Within r²SCAN+rVV10 with HSE06 band edges, Te vacancy in AuAlTe2 (P42/m) (in the growth that favours it most) (remark: further charges may be stable) is found to have a midgap formation energy of 0.95 eV.
Within r²SCAN+rVV10 with HSE06 band edges, a Br dopant on a Cl site in NbSeCl3 (P2/c) (site 4g at 0.36 0.29 0.07, in the growth that favours it most) is found to have a ΔE_f(q = 0) with the Fermi energy at the VBM of 0.41 eV.
An O dopant on an As site in orthorhombic SiAs2 (Pbam) (site 4g at 0.17 0.29 0) was studied in r²SCAN+rVV10 with HSE06 band edges, where its number of unpaired electrons per defect of charge +1 equals 0.00, its number of unpaired electrons per defect of charge 0 equals 1 and its number of unpaired electrons per defect of charge -1 equals 0.00.
Within r²SCAN+rVV10, the (10-10) surface of ordered Cd0.5Zn0.5Se (P3m1) (top layer ZnSe, then CdSe, from the bulk band edges) is found to have an ionization energy of 5.99 eV.
An O dopant on a Sb site in indium aluminum antimonide In2AlSb3 (I-4m2) (site 4f at 0 0.5 0.58, in the growth that favours it most) was studied in r²SCAN+rVV10 with HSE06 band edges, where its ΔE_f(q = +1) with the Fermi energy at the VBM equals 3.04 eV, its ΔE_f(q = 0) with the Fermi energy at the VBM equals 3.51 eV, its ΔE_f(q = -1) with the Fermi energy at the VBM equals 3.58 eV, its ΔE_f(q = -2) with the Fermi energy at the VBM equals 4.71 eV and its ΔE_f(q = -3) with the Fermi energy at the VBM equals 5.60 eV.
Within DD-RSH-CAM, a N dopant on a S site in LaInGeS4 (P2_1) (site 2a at 0.01 0.26 0.78) is found to have an ε(-1/+1) − E_v of 1.10 eV and an E_c − ε(-1/+1) of 1.36 eV.
Within r²SCAN with HSE06 band edges, a Sn dopant on a Bi site in AgBiSCl2 (Cmcm) is found to have an ε(-1/0) − E_v of 0.01 eV and an E_c − ε(-1/0) of 1.95 eV.
Within r²SCAN, interstitial F neighboring substitutional P in Ge is found to have a binding energy E_b for P_Ge⁺¹ + F_i⁻¹ → (P_Ge-F_i)⁰ (positive if bound) of 0.41 eV.